crystal & case & method & remark & result \\
\hline
Si-O bond cleavage in Si(OH)₂-O of ring Si(OH)₂O(SiH₂O)₄ by H₃PO₄ in water (SiO₂ cluster model) & 3 additional explicit water molecules, 1 M etchant, associative mechanism & ωB97M-V/SMD//B3LYP-D4 & this method missed its lab check & Gibbs energy of the first intermediate relative to the separated reactants (adduct, 25 °C) 43.6 kJ/mol \\
Si–Si bond breaking by F⁻ attack on Si(OH)₃-SiH₂OH in water (cluster model for Si) & 3 additional explicit water molecules, 1 M etchant, associative mechanism & r2SCAN-D4/SMD//B3LYP-D4 & this method missed its lab check & Gibbs energy of the first intermediate relative to the separated reactants (adduct, 25 °C) 14.1 kJ/mol; Gibbs energy of the second intermediate relative to the separated reactants (with the bond broken and a new group on the center, 25 °C) 21.3 kJ/mol; Gibbs energy of the third transition state relative to the separated reactants (H transfer, 25 °C) 15.9 kJ/mol \\
In-As bond oxidation in an aqueous medium with Cl₂ as the oxidizing agent (InAs represented by an In(OH)₂(H₂O)-AsH₂ cluster) & 3 extra explicit H2O, [etchant] = 1 M, multistep oxidation pathway & ωB97M-V/SMD//B3LYP-D4 & this method missed its lab check; includes the metal's uptake of water; the metal may hold too few waters & Gibbs energy of the first intermediate relative to the separated reactants (with the bond whole and a new group other than water on the metal after the oxidant has split, 25 °C) -258.1 kJ/mol; Gibbs energy of the second intermediate relative to the separated reactants (with the bond whole and a new group other than water on the metal after the oxidant has split, 25 °C) -253.4 kJ/mol \\
the aqueous cleavage of the Si-N bond of Si(NH2)F2-NH2 (a cluster model of silicon nitride) by water (helped by H3PO4) & 3 further explicit waters, etchant at 1 mol/L, associative path & LC-ωPBE-D3(BJ)/SMD//B3LYP-D4 & this method missed its lab check & Gibbs energy of the first intermediate relative to the separated reactants (adduct, 25 °C) -31.8 kJ/mol \\
the aqueous cleavage of the Si-C bond of SiF3-CH2Cl (a cluster model of a low-k film, as made or after a plasma) by water & 3 further explicit waters, in pure water, associative path & DLPNO-CCSD(T)/CBS//B3LYP-D4 plus ωB97M-V/SMD solvation & this method missed its lab check & Gibbs energy of the first intermediate relative to the separated reactants (adduct, 25 °C) 20.1 kJ/mol; Gibbs energy of the second intermediate relative to the separated reactants (adduct, 25 °C) 26.9 kJ/mol; Gibbs energy of the third transition state relative to the separated reactants (Si-C breaks and H transfer, 25 °C) 148.8 kJ/mol; Gibbs energy of the product complex relative to the separated reactants (25 °C) -85.4 kJ/mol \\
aqueous cleavage of the Si-N bond of SiCl(OH)2-NHSiH3 (a cluster model of nitride with leftover Cl) by F⁻ & 3 additional explicit water molecules, 1 M etchant, associative mechanism & ωB97M-V/SMD//B3LYP-D4 & this method missed its lab check & Gibbs energy of the first intermediate relative to the separated reactants (adduct, 25 °C) -16.6 kJ/mol; Gibbs energy of the second transition state relative to the separated reactants (H transfer, 25 °C) 60.5 kJ/mol; Gibbs energy of the second intermediate relative to the separated reactants (adduct, 25 °C) 52.8 kJ/mol; Gibbs energy of the third transition state relative to the separated reactants (Si-N breaks, 25 °C) 62.1 kJ/mol \\
aqueous cleavage of the Si-Si bond of SiF3-SiH2PH2 (a cluster model of phosphorus-doped silicon) by F⁻ & 3 additional explicit water molecules, 1 M etchant, associative mechanism & ωB97M-V/C-PCM//B3LYP-D4 & this method missed its lab check & Gibbs energy of the first intermediate relative to the separated reactants (adduct, 25 °C) -26.8 kJ/mol; Gibbs energy of the second transition state relative to the separated reactants (Si-O forms, 25 °C) -13.6 kJ/mol; Gibbs energy of the second intermediate relative to the separated reactants (adduct, 25 °C) -14.3 kJ/mol; Gibbs energy of the third transition state relative to the separated reactants (Si-Si breaks and 2 H transfers, 25 °C) 40.5 kJ/mol; Gibbs energy of the product complex relative to the separated reactants (25 °C) -139.0 kJ/mol \\
aqueous reaction of H₃PO₄ with Si(NHSiH₃)₂(NH₂)–NH₂ (a molecular model of silicon nitride) to cleave the Si–N linkage & 3 additional explicit water molecules, 1 M etchant, associative mechanism & r2SCAN-D4/SMD//B3LYP-D4 & this method missed its lab check & Gibbs energy of the first intermediate relative to the separated reactants (adduct, 25 °C) -40.4 kJ/mol; Gibbs energy of the second transition state relative to the separated reactants (2 H transfers, 25 °C) -43.3 kJ/mol; Gibbs energy of the second intermediate relative to the separated reactants (adduct, 25 °C) -55.3 kJ/mol; Gibbs energy of the third transition state relative to the separated reactants (Si-N breaks, 25 °C) -37.9 kJ/mol \\
In-Sb bond oxidation in an aqueous medium with Br₂ as the oxidizing agent (InSb represented by an In(OH)₂(H₂O)-SbH₂ cluster) & 3 extra explicit H2O, [etchant] = 1 M, multistep oxidation pathway & ωB97M-V/SMD//B3LYP-D4 & this method missed its lab check; includes the metal's uptake of water; the metal may hold too few waters & Gibbs energy of the first intermediate relative to the separated reactants (with the bond whole and no new group other than water on the metal after the oxidant has split, 25 °C) -180.6 kJ/mol; Gibbs energy of the second intermediate relative to the separated reactants (with the bond whole and no new group other than water on the metal after the oxidant has split, 25 °C) -201.6 kJ/mol; Gibbs energy of the third transition state relative to the separated reactants (In-Sb breaks, 25 °C) -173.1 kJ/mol; Gibbs energy of the product complex relative to the separated reactants (25 °C) -284.6 kJ/mol \\